Zr2TiNi2 (space group P4/mbm) by r²SCAN => maximum ρλ over the transport axes 31.1 ×10⁻¹⁶ Ω m²
Cr$_8$MnZn$_3$Te$_{16}$ (space group No. 160) by r2SCAN+rVV10 => 5s orbital population per Te atom (occupied states) 1.8, normalized first moment of the occupied Te 5s projected density of states about E$_F$ -11.64 eV, 5p orbital population per Te atom (occupied states) 4.6, normalized first moment of the occupied Te 5p projected density of states about E$_F$ -3.18 eV
Al$_3$ZnCa$_4$ (space group No. 25) by r²SCAN => optical reflectivity R at 450 nm 60 %, optical reflectivity R at 550 nm 57 %, optical reflectivity R at 633 nm 64 %, optical reflectivity R at 650 nm 65 %
SrPdO(PO4) (space group C2/c) by r²SCAN => bare intraband plasma frequency ħω_p 1.76 eV, lowest bare plasma energy over all polarisations 0.30 eV, lowest plasmon energy 1.38 eV, width of the transparent region above the plasmon frequency 0.67 eV, solar energy absorption of an opaque layer 78 %, visible transmittance T$_{vis}$ at a film thickness of 10 nm 70 %
Al$_3$Cu$_2$Ni (space group No. 123) by r²SCAN => bare intraband plasma frequency ħω_p 6.45 eV, lowest bare plasma energy over all polarisations 6.28 eV, lowest plasmon energy 16.83 eV, localized surface plasmon resonance quality factor −ε$_1$/ε$_2$ at 633 nm 0.27, solar energy absorption of an opaque layer 34 %, visible transmittance T$_{vis}$ at a film thickness of 10 nm 16 %
Ni$_2$Mn$_3$VP$_6$O$_{24}$ (space group No. 1) by r2SCAN+U => N$_v$ at 300 K 4.6e+20 cm⁻³, splitting between the top valence band and the next same-spin band 0.01 eV, separation of the valence-band edges of the two spin channels 0.03 eV
Zn$_3$Sr$_2$O$_5$ (space group No. 71) by r2SCAN with spin–orbit coupling => electronic band gap at the r2SCAN+SOC level 0.99 eV
Ga$_4$Ta$_2$Hf (space group No. 139) by r²SCAN (remark: metallic, and in good metals electrons carry most of the heat) => K/G 1.77, longitudinal elastic wave velocity (v$_l$) 4.84 km s⁻¹, transverse sound velocity 2.75 km s⁻¹, Debye-averaged speed of sound 3.05 km s⁻¹, Θ$_D$ 355 K, κ$_{min}$ 0.88 W/(m·K)
Mg2Co5AlB2 (space group P4/mbm) by r²SCAN => interband part of Im ε(ω) at a photon energy of 3 eV 9.5, interband part of Im ε(ω) at a photon energy of 5 eV 8.1
Y$_2$LaSrSe$_4$ (space group No. 10) by r2SCAN+rVV10 => bare intraband plasma frequency ħω_p 4.43 eV, lowest bare plasma energy over all polarisations 4.27 eV, lowest plasmon energy 2.36 eV, width of the transparent region above the plasmon frequency 0.00 eV, localized surface plasmon resonance quality factor −ε$_1$/ε$_2$ at 633 nm 0.75, solar energy absorption of an opaque layer 44 %
La$_6$P$_3$TeS$_2$ (space group No. 12) by r2SCAN+rVV10 => dip position in the reflection spectrum 400 nm, reflectivity at the bottom of the spectral dip 24 %
Tl$_5$Se$_2$Cl (space group No. 130) by r2SCAN+rVV10 => average Bader volume of Tl 29.0 Å³, average Bader volume of Se 30.5 Å³, average Bader volume of Cl 28.4 Å³
Ca$_3$SF$_3$ (space group No. 148) by r²SCAN => average Bader volume of Ca 13.7 Å³, average Bader volume of S 31.6 Å³, average Bader volume of F 15.4 Å³
CaZnGa6 (space group P4/mmm) by r²SCAN => electric field gradient V$_{zz}$ at Ca 0.04 ×10²¹ V/m²
AlNb$_5$As$_2$ (space group No. 140) by r²SCAN => density of states at the Fermi level 0.47 per eV per atom
Zr4SiC2Sb (space group P-6m2) by r²SCAN => maximum ρλ over the transport axes 22.2 ×10⁻¹⁶ Ω m²
MnTlBr$_4$ (space group No. 2) by r2SCAN+U+rVV10 shifted to the HSE06 gap => RI at 589 nm (vibration direction 36° from a) 1.54, n (λ = 589 nm, E at 51° to b) 2.00, RI at 589 nm (39° from the c axis) 2.57
Pd5GeBi (space group P4/mmm) by r²SCAN => ΔE$_f$ -0.37 eV/atom
MgCaSe$_2$ (space group No. 166) by r2SCAN with spin–orbit coupling => valence-band split-off energy 0.40 eV, valence-band spin splitting Δ$_v$ 0.00 meV, k-linear spin-splitting coefficient of the valence band 0.00 eV Å, spin-splitting energy ΔE (CB) 0.00 meV, linear spin-splitting coefficient of the conduction band 0.00 eV Å
Sn$_3$NiCa (space group No. 107) by r²SCAN => DOS at E$_F$ with SOC 0.31 per eV per atom
Al$_3$Pd$_2$Ca$_4$ (space group No. 12) by r²SCAN => elastic stiffness constant C$_{11}$ 49.4 GPa, elastic stiffness constant C$_{12}$ 42.0 GPa, elastic stiffness constant C$_{13}$ 20.6 GPa, elastic stiffness constant C$_{22}$ 73.5 GPa, elastic stiffness constant C$_{23}$ 39.6 GPa, elastic stiffness constant C$_{33}$ 62.1 GPa
Sn$_2$In$_9$Ba$_3$ (space group No. 71) by r²SCAN => width of the hyperbolic region 0.00 eV, average interband contribution to Im(ε) in the 800–2500 nm range 47
wolframite-type ReMnO$_4$ (space group No. 13) by r2SCAN+U => calculated direct gap E$_g$^dir 0.55 eV, calculated E$_g$ (with SOC) 0.42 eV
Li2RaGeS4 (space group I-42m) by r²SCAN => ΔE(VB1–VB2) 0.23 eV